Computed values

[RPBE] 2-atom Ag cluster on the TiN(111) surface terminated with a monolayer of NH substituting for the next N layer, unreacted with the surface (remark: the same calculation in r2SCAN+rVV10 missed its lab check; the flat form may be barely stable, or a saddle; an idealized termination): energy of the heaped or upright form less the flat-lying form = -0.01 eV
[ωB97M-V//ωB97X-D3(BJ)] formation of the F⁺ fragment ion from gaseous HfF3⁺ by neutral loss of HfF2 (remark: not checked against measurements; the spin-orbit correction may lower a closed shell slightly too much): ΔE of dissociation at 0 K = 16.01 eV
[r2SCAN+rVV10] Sn_B in free-standing monolayer h-BN (remark: such values missed their lab check): (1-/0) acceptor level above the valence band = 2.01 eV, ε(0/-1) − E_vac = -4.03 eV
[binary-encounter-Bethe (BEB) theory on Hartree-Fock orbitals with an ωB97M-V threshold] gaseous RhCp(NH3), name: ammine(cyclopentadienyl)rhodium (remark: not checked against measurements; Hartree-Fock's electronic state may differ from DFT's): total electron ionization cross section at 50 eV = 20.5 Å², total electron ionization cross section at 70 eV = 21.4 Å², total electron ionization cross section at 100 eV = 20.8 Å², total electron ionization cross section at 200 eV = 16.6 Å², total electron ionization cross section at 500 eV = 9.81 Å², total electron ionization cross section at 1000 eV = 5.97 Å²
[ωB97M-V//r2SCAN+rVV10] bare amorphous Al2O3, inhibitor layer of aniline (bound by aniline → C6H6N* + H*), 1.11 nm² cell (remark: r2SCAN+rVV10 missed its lab check on layers' densities and losses; one patch of a glass that a learned potential made): full-layer coverage, until sites run out or further molecules gain over 0.7 eV less than the first = 1.8 molecules per nm²
[HSE06 hybrid DFT] substitutional defect Zn_Ga in an unsupported GaTe sheet one monolayer thick (remark: such sites, shapes and spins missed their lab check): total spin magnetisation (q = +1) = 0.0 μ_B, nearest-neighbor distance of the Zn atom (to Te) in the +1 charge state = 2.54 Å, Bader charge of the Zn atom in charge state +1 = 0.59 e, total spin magnetisation (q = 0) = 1 μ_B, nearest-neighbor distance of the Zn atom (to Ga) in the 0 charge state = 2.61 Å, Bader charge of the Zn atom in charge state 0 = 0.47 e
[transition-state theory on HSE06-D3(BJ)//r2SCAN+rVV10] amorphous HfO2 with 6.7 F per nm², MoF6 adsorbed, 1.19 nm² cell (remark: not checked against measurements; includes a rearrangement of the surface; one patch of a glass that a learned potential made; the slab has a lower form): Arrhenius activation energy for molecular desorption (250 °C) = 1.38 eV, log10 of the rate coefficient for molecular desorption in s⁻¹ at 150 °C = 1.5, log10 of the rate coefficient for molecular desorption in s⁻¹ at 250 °C = 4.7, log10 of the rate coefficient for molecular desorption in s⁻¹ at 350 °C = 6.8, log10 of the rate coefficient for molecular desorption in s⁻¹ at 450 °C = 8.3
[r2SCAN meta-GGA] amorphous InGaZnO4, Ga atom (bonded to 4 O; 2.71 Å from the defect) at interstitial H (charge -1; as H on metal; nearest metals In at 1.8 Å, In at 2.0 Å, Ga at 2.7 Å, Zn at 2.7 Å and Zn at 3.0 Å) (remark: such values missed their lab check; a learned potential made the glass; usually not the lowest form at this charge; includes a lasting rearrangement of the glass; the sign means little, as η is near 1): NQCC C_Q for Ga-71 = 14.4 MHz, EFG asymmetry parameter η = 0.96
[r2SCAN meta-GGA] Cu2O (space group Pn-3m), N_O-N_O, charge -1, D2d symmetry, atom: the other of the defect's two N, with 4 Cu as neighbours (remark: a nearby empty level may soften the modes too much): on-site IFC along the stiffest principal axis (rest of the lattice fixed) = 21.8 eV/Å², on-site IFC (intermediate axis, other atoms fixed) = 21.6 eV/Å², minimum principal value of the onsite force-constant tensor Φ_ii (all other atoms clamped) = 20.2 eV/Å²
[RPBE ΔSCF on r2SCAN+rVV10 geometries] bare cubic TaN(100), distorted, N atom (bonded to 2 C and Si, and to Ta of the surface) of intact adsorbed SiMe3(NMe2), coverage 0.65 per nm² (remark: its lab check passed, but had no case like this; the thin slab distorts; the surface is metastable, as it has a lower form; the slab is probably too thin, so it may be 0.4 eV off; at best metastable, as a reacted form is lower; the hole is probably overscreened in this small cell): Fermi-referenced N 1s XPS binding energy calibrated to a single measured peak = 400.69 eV, nitrogen 1s core-electron binding energy shift (ΔCEBE) from the same level in the substrate = 2.24 eV
[r2SCAN+rVV10] Al lattice-matched in-plane to an Ag(111) substrate, 1 monolayer: work function = 4.28 eV, minimum interatomic distance between the first monolayer and substrate Ag = 2.82 Å, average Bader charge of the first-layer atoms = 0.30 e, abs(μ_spin) per atom (Hirshfeld, top layer) = 0.00 μ_B
[CCSD(T)//ωB97X-D3(BJ)] gas-phase dissociative electron attachment e⁻ + BH2(tBu) → BH(tBu)⁻ + H (remark: not checked against measurements; a ground state's spin is unsure): thermodynamic energy threshold E_thr at 0 K = 4.13 eV
[r2SCAN+rVV10] wurtzite AlN with Y on 25% of the cation sites, with the dopants filling adjacent basal planes in turn, stress-free, Al36Y12N48 cell: CN_eff(Y) = 3.7, average bond length of Y = 2.144 Å, CN_eff(Al) = 4.0, average bond length of Al = 1.931 Å, CN_eff(N) = 3.7, average bond length of N = 1.964 Å
[HSE06 (relaxed in HSE06)] H at an interstitial site in amorphous Ga-Zn oxide (Ga:Zn = 2:1 at. ratio), 168-atom sample no. 5 (remark: a learned potential made the glass; the activation energy is too high, to judge by measurements): effective long-range hopping barrier with the deepest site as energy zero, charge +1 = 1.13 eV
[r2SCAN molecular dynamics] Si0.5Ge0.5(100)-(2×1), with one H on each dimer atom, then modified (H replaced by F: 1.6 per nm²), recoil ejection of F from the surface, kick along the outward normal to the F atom, which has 1 F-Si bond to the surface and is outermost, 1.22 nm² cell at 0 K (remark: not checked against measurements): threshold recoil energy = 6.65 eV, ratio of threshold recoil energy to frozen-atom removal energy = 1.14
[DD-PBE0 on HSE06 geometries] diamond cubic Si (space group Fd-3m), B on Si's site next to interstitial C, charge 0, spin 1/2, about C2v symmetry, nucleus: Si with 4 Si at 2.34 to 2.36 Å, 6.57 Å from the atom with the most spin, mean of 4 alike: Voronoi spin population of the atom = 0.005 electrons
[harmonic transition-state theory on RPBE//rev-vdW-DF2] reaction Si2H6* → SiH3SiH2* + H* on Si-terminated CoSi2(111) precovered with 6.3 CH2CHCH2 per nm², 1.12 nm² cell (remark: the surface itself rearranges; the search may have missed a lower arrangement of the layer; the barrier may be too low, as DFT didn't follow the whole path; a lower path may have been missed): log10 of the reactive sticking probability at 300 °C, assuming no blocking by the layer = -28.5
[HSE06-D3(BJ)//r2SCAN+rVV10] OH-terminated α-cristobalite SiO2(101), 4.9 single SiOH/nm², reaction O-SiMe3* + ZrCp(NMe2)3 → O-Zr(C5H5)(NMe2)2* + SiMe3(NMe2) (inhibitor's displacement; following O-H* + SiMe3(NMe2) → O-SiMe3* + HNMe2; the grafted Si is bonded to one O of the surface), 1.63 nm² cell (remark: not checked against measurements): adsorption energy prior to reaction, negative for binding = -1.23 eV, energy of the separated products relative to the separated reactants = -0.71 eV, energy of the separated products relative to the separated reactants, at the best site found = -0.83 eV, E(adsorbed products) − E(separated reactants), before desorption = 0.31 eV
[scalar-relativistic ωB97M-V] fluorine–magnesium neutral-atom pair in isolation, lowest electronic state found, relative to the separate atoms (remark: not checked against measurements): pair interaction energy at an interatomic distance of 0.9 Å = 46.19 eV, pair interaction energy at an interatomic distance of 1 Å = 26.52 eV, pair interaction energy at an interatomic distance of 1.1 Å = 13.53 eV, pair interaction energy at an interatomic distance of 1.2 Å = 5.611 eV, pair interaction energy at an interatomic distance of 1.3 Å = 0.917 eV, pair interaction energy at an interatomic distance of 1.4 Å = -1.791 eV
[r2SCAN-D4//ωB97X-D3(BJ)] electron-impact ion-pair formation from gas-phase AlCl(SH) yielding AlCl⁺ and SH⁻ (remark: not checked against measurements): thermodynamic energy threshold E_thr at 0 K = 9.07 eV
[transition-state theory on r2SCAN+rVV10] bare copper(111), butyl(dimethylamino)dimethylsilane adsorbed, 1.48 nm² cell, gas at 10 Pa: log10 θ_mol,eq (fractional, non-reactive) at 250 °C = -2.9
[B3LYP-D4/C-PCM with 12 explicit outer waters] aqueous [Ag(C3H4N2)(OH)], linear, singlet, ligand bound by 1 ring N, protonated at ring N; ligand, in any protonation state: imidazole: average distance from silver to the nitrogen donor in the ligand's ring = 2.090 Å, mean Ag–O(hydroxo) distance = 2.078 Å, number of hydrogen bonds accepted from the solute by outer-shell water molecules = 2, number of H-bonds accepted by the solute from the outer waters = 2
[PW6B95-D3(BJ)//ωB97X-D3(BJ) (ωB97X-V for some structures)] gas-phase oxidative addition of SiH2Cl2 to Mo(CO)5 to form MoH(SiHCl2)(CO)5 (remark: the same calculation in ωB97M-V missed its lab check on activation energies): H(TS) − H(separated reactants) at 298 K on the singlet (S = 0) surface = -68.8 kJ/mol
[PBE0-D3(BJ)] gaseous Al(NCO)3: electric dipole moment = 0.05 D, energy of the highest-lying occupied molecular orbital = -8.88 eV, theoretical HOMO/LUMO gap, ΔE_H-L = 7.31 eV, ZPE correction to the electronic energy = 110.2 kJ/mol, standard-state entropy at 298 K = 424 J/(mol K), calculated harmonic wavenumber of the strongest IR absorption band = 2389 1/cm